DFT results

MgH2SO4F2 (P21/c) / HSE06+D3 / volume 11.6 Å^3/atom